Task: estimate the HSE result for an interstitial Ni atom in GaAl7N8 in Cm, No. 8 (ordered phase of the alloy) (remark: a lower state may be missing; this method missed its lab check on levels).
Answer: full width at half maximum of the emission band at 300 K for hole capture at charge 0 0.62 eV

Task: estimate the B2GP-PLYP-D3(BJ)//ωB97X-D3(BJ) result for gas-phase Fe(CO)3(PH3)⁺ production via e⁻ + Fe(CO)4(PH3) → Fe(CO)3(PH3)⁺ + CO + 2e⁻ (remark: not checked against measurements; the double hybrid and the other functionals disagree; a ground state's spin is unsure).
Answer: 0 K thermochemical limit for the reaction 10.33 eV

Q: What does r²SCAN give for nitrogen vacancy near the Si2N2O/Si(001) interface (in a-Si2N2O 3.2 Å from interface 2, at a site bound to 3 Si, Fermi energy at the Si valence-band edge, against the isolated N2 molecule) (remark: one site in one model; not checked against measurements)?
A: The formation energy of the defect with charge q = +1 is 3.30 eV, the formation energy of the defect with charge q = 0 is 4.10 eV and the formation energy of the defect with charge q = -1 is 4.71 eV.

Task: estimate the r²SCAN ΔSCF on r²SCAN+rVV10 geometries result for a surface Zr atom (bonded to 6 O, and to N of the adsorbate; 1.8 Å below the adsorbate-free surface's top heavy atom) beside intact adsorbed aniline on hydroxylated monoclinic ZrO2(-111) surface (4.5 bridging OH/nm²) (areal coverage of 0.75 per square nanometer) (remark: its lab check passed, but had no case like this; its calibration, in a metal, may not carry over; a bond of the surface opens; less sure for a transition metal in a compound).
Answer: Zr 3d5/2 XPS peak position on a binding-energy scale zeroed at the adsorbate-free surface's vacuum level and calibrated with one measured line 186.07 eV

Task: estimate the PBEsol on HSE06 geometries result for substitutional Os on the Si site in quartz (silicon(IV) oxide) in P3_221, No. 154 (charge +1, spin 1/2, about C2 symmetry, nucleus: Si with 4 O at 1.60 to 1.62 Å, 5.56 Å from the atom with the most spin, mean of 2 alike).
Answer: N↑ − N↓ in the atom's Voronoi cell 0.000 electrons

Q: What does PBEsol on HSE06 geometries give for a defect pair of a Ga monovacancy and substitutional Al on the Ga site in monoclinic gallium sesquioxide (charge -1, spin 1, on the Ga site with 4 O at a mean 1.84 Å and the Ga site with 4 O at a mean 1.84 Å, about C2h symmetry)?
A: The net unpaired spin on all aluminum atoms combined is 0.00 electrons, the net unpaired spin on all gallium atoms combined is -0.03 electrons and the net unpaired spin on all oxygen atoms combined is 2.03 electrons.

Task: estimate the r²SCAN result for Ta on Si's site in beta-Si3N4 in P63/m (remark: this charge state isn't settled).
Answer: minimum Ta–N interatomic distance in charge state +1 1.92 angstrom, Ta displacement from the ideal lattice site, charge state +1 0.13 angstrom, minimum Ta–N interatomic distance in charge state 0 1.95 angstrom, Ta displacement from the ideal lattice site, charge state 0 0.25 angstrom, minimum Ta–N interatomic distance in charge state -1 1.94 angstrom and Ta displacement from the ideal lattice site, charge state -1 0.36 angstrom

Task: estimate the LAK on r²SCAN geometries result for a Ga atom (bonded to 4 O; 3.71 Å from the defect) at an O vacancy holding one H (charge +1; as H on metal; the missing O was bonded to 2 Ga and 2 Zn; nearest metals Ga at 1.8 Å, Ga at 1.9 Å, Zn at 2.6 Å, Zn at 3.3 Å and Zn at 3.6 Å) in underdense amorphous InGaZnO4 of density 5.24 g/cm³ (remark: such values missed their lab check; a learned potential made the glass).
Answer: NQCC C_Q for Ga-71 -11.7 MHz

Task: estimate the rev-vdW-DF2 result for an ordered monolayer of the sulfonic acid C8H18O3S (R-SO3H → RSO3* + H*, R = octyl, H* on a surface anion) on pristine (-111) facet of monoclinic-phase HfO2 (molecules packed at 4.58 per nm², 2 to a cell) (remark: not checked against measurements).
Answer: reaction energy per molecule relative to the uncoated surface and gas-phase molecules (negative = favorable) -2.86 eV and reaction energy per unit area relative to the uncoated surface and gas-phase molecules (negative = favorable) -13.1 eV/nm²

Task: estimate the transition-state theory on optB88-vdW//r²SCAN+rVV10 result for the reaction Mo(NtBu)2(NMe2)2 → Mo(NtBu)2(NMe2)* + NMe2* (Mo(NtBu)2(NMe2)2 = bis(tert-butylimido)bis(dimethylamido)molybdenum) at a full inhibitor layer of 3-hexyne (bound by hexyne → C6H9* + ½ H2; 3.3 per nm²) on bare Mo(110) (1.54 nm² cell, gas at 10 Pa) (remark: not checked against measurements; from a constrained structure, not a true saddle; its electronic state is in doubt; with estimated vibrations).
Answer: kB T² d ln k/dT for the reaction from the adsorbed state at 250 °C 3.70 eV and base-10 logarithm of the unimolecular rate constant from the adsorbed state in s⁻¹ at 250 °C -27.1

Task: estimate the r²SCAN-D4/SMD//B3LYP-D4 result for the aqueous cleavage of the Si-N bond of Si(NHSiH3)3-NH2 (a cluster model of silicon nitride) by H3PO4 with H3O⁺ (3 further explicit waters, etchant at 1 mol/L, its parts already together, associative path) (remark: this method missed its lab check).
Answer: complexation free energy at 25 °C (reactant complex minus separated reactants) -19.8 kJ/mol, Gibbs free energy of the first intermediate (adduct) relative to the separated reactants at 25 °C -30.0 kJ/mol, ΔG‡(TS2, H transfer) measured from the separated reactants at 25 °C -35.3 kJ/mol, free energy of intermediate 2 (an adduct) with respect to the isolated reactants at 25 °C -53.1 kJ/mol, ΔG‡ for Si-N bond cleavage via TS3 measured from the separated reactants at 25 °C -35.8 kJ/mol and relative Gibbs energy of the post-reaction complex (25 °C, separated reactants as zero) -94.7 kJ/mol

Task: estimate the r²SCAN+rVV10 result for (cyclopentadienyl)trimethoxohafnium adsorbed on non-crystalline TiO2 with 4.1 surface OH groups per square nanometer (1.46 nm² surface unit cell) (remark: one patch of a glass that a learned potential made).
Answer: minimum O(molecule)–Ti(surface) distance 2.05 angstrom, minimum Hf(molecule)–O(surface) distance 2.24 angstrom, maximum adsorption-induced Hf–O bond stretching in the molecule 13 % and net Bader charge on the adsorbed molecule 0.18 e

Task: estimate the r²SCAN-D4//ωB97X-D3(BJ) result for the gas-phase ion-pair formation e⁻ + BH2(iPr) → BH2⁻ + iPr⁺ + e⁻ (remark: not checked against measurements; a ground state's spin is unsure).
Answer: 0 K thermochemical limit for the reaction 10.75 eV

Q: What does r²SCAN+rVV10 give for a free-standing (11-20) film of 10 cation layers cut from wurtzite (P63mc) ZnO (with 3 H2O taken up on each face per 29 Å² cell) (remark: this method missed its lab check)?
A: The surface energy γ (mean of both faces, relative to the crystal and free H2O at 0 K) is -0.55 J m-2 and the mean H2O uptake energy per molecule, relative to the adsorbate-free film (negative if downhill) is -1.149 eV.

Q: What does HSE06 on r²SCAN geometries give for the ISF lying in the (111) plane of zinc monosulfide in F-43m, No. 216 (in-plane biaxial strain of −2% (negative = compressive))?
A: The potential energy offset for electrons across the fault, cation-face side minus anion-face side is 0.010 eV.

Task: estimate the HSE06 on r²SCAN+rVV10 geometries result for a freestanding (010)-oriented antipolar Pbca Hf0.5Zr0.5O2 thin film with a thickness of 4 cation layers (pristine surface, alternating planes of hafnium and zirconium, indexed using lattice parameters 10.0, 5.2 and 5.1 Å) (remark: not checked against measurements).
Answer: surface energy γ (mean of both faces) 1.60 J m-2, relative energy with the bulk monoclinic (P21/c) phase set to zero 690.8 meV per cation, bulk energy of the parent phase with respect to monoclinic P21/c bulk 55.4 meV per cation and absolute vacuum-level difference between the two surfaces 0.02 eV

Q: What does r²SCAN give for an interstitial O2 molecule in amorphous In-Ga-Zn oxide (In:Ga:Zn = 4:2:3) (at a site beside a void where it rests at charge 0 as a triplet O2 molecule, with O bonded to In at 2.51 Å, In at 2.64 Å, and O bonded to no metal) (remark: a learned potential made the glass; not checked against measurements, and a related check on crystals missed; one site in one model)?
A: The (0/-2) charge transition level below the CBM is 0.24 eV, the (0/-1) charge transition level below the CBM is 0.48 eV and the (-1/-2) charge transition level below the CBM is 0.01 eV.

Task: estimate the ωB97X-D3(BJ) result for gaseous InMe2(CF3)⁺ (doublet, cation of: dimethyl(trifluoromethyl)indium).
Answer: shortest centre–ligand In–C bond distance 2.084 angstrom, maximum centre-to-ligand In–C distance 2.924 angstrom, smallest C–In–C bond angle 92 ° and largest carbon–indium–carbon bond angle 176 °

Task: estimate the r²SCAN-D4/SMD//B3LYP-D4 result for the Zr-O bond-breaking step in the wet etch of Zr(OH)3-OSi(OH)3 (cluster model of Zr silicate) by aqueous H2O2 (O-O bond retained) (3 additional explicit waters, etchant concentration 1 mol/L, via initial coordination of the entering group to the metal) (remark: this method missed its lab check; includes the metal's uptake of water; the metal may hold too few waters; forms with a further bridge, which can be much lower, were left out).
Answer: complexation free energy at 25 °C (reactant complex minus separated reactants) -23.2 kJ/mol, ΔG‡(TS1) vs. separated reactants (Zr–O formation, 25 °C) -15.9 kJ/mol, ΔG(INT1) at 25 °C relative to separated reactants (scissile bond intact, incoming non-water ligand coordinated to the metal) -36.6 kJ/mol, Gibbs free energy change from the isolated reactants to the second transition state (involving 3 H transfers) at 25 °C -22.5 kJ/mol, ΔG of the second intermediate vs. separated reactants (bond intact, new ligand other than H2O on the metal, 25 °C) -55.2 kJ/mol and free energy of TS3 with respect to the isolated reactants at 25 °C for Zr–O bond formation with 2 hydrogen transfers -37.8 kJ/mol

Q: What does r²SCAN give for a free-standing 0.42 nm diameter [110] nanowire of CoSi in P213 (8 atoms per repeat, as Co4Si4, 300 K, current along the wire) (remark: not checked against measurements; partly reconstructed from the ideal cut; magnetic here, unlike the bulk, perhaps spuriously)?
A: The G_ball (ΔEF = -0.2 eV) is 0.646 G₀, the G_ball (ΔEF = -0.1 eV) is 0.0330 G₀, the G_ball (ΔEF = +0.1 eV) is 0.0749 G₀ and the G_ball (ΔEF = +0.2 eV) is 1.02 G₀.

Task: estimate the HSE06 on r²SCAN+rVV10 geometries result for antipolar o-ZrO2 (Pbca) with Sn substituted at 3.12% of the cation sites (fully relaxed, single Zr31SnO64 SQS) (remark: not checked against measurements).
Answer: calculated bandgap (counting any defect levels) 5.34 eV

Task: estimate the HSE06 on r²SCAN geometries result for an added K atom in a-SiN:H (H content 20 at.%) (EF at midgap) (remark: not checked against measurements; the glass is a bond-switching model; the guest binds to a flaw of the glass in some cells).
Answer: lowest-energy charge state 1 e

Task: estimate the RPBE + Boltzmann transport result for Cu3Al in Pmmn, No. 59 (in the setting with a < b) (remark: the same calculation in r2SCAN missed its lab check).
Answer: λa at 295 K, electron mean free path from (ρλ)_a/ρph,a 18.1 nm, phonon-limited electron mean free path at 295 K along the b axis, calculated as ρλ divided by the phonon-limited resistivity 14.8 nm, phonon-limited electron mean free path at 295 K along the c axis, calculated as ρλ divided by the phonon-limited resistivity 14.1 nm, current-weighted electron mean free path along the a axis at 295 K 19.3 nm, current-weighted electron MFP along b at 295 K 17.1 nm and λe along c (current-weighted, T = 295 K) 16.0 nm

Q: What does RPBE//r²SCAN+rVV10 give for the ligand transfer F* + HCl → Cl* + HF, which hands Cl to a top Al atom (originally bonded to 6 F) on α-AlF3(01-12) at its sixfold site (1.92 nm² cell) (remark: r2SCAN+rVV10 missed its lab check on barriers; a higher saddle may lie on the way; a lower path may exist; the barrier may be largely the molecule's release from another site; the saddle may be that of another motion)?
A: The Ea from the adsorbed state is 0.98 eV, the ΔETS (relative to the separated reactants) is 0.61 eV, the reverse barrier from the adsorbed products is 1.01 eV and the largest cumulative energy rise from any state to a later one on the reaction and desorption pathway is 0.98 eV.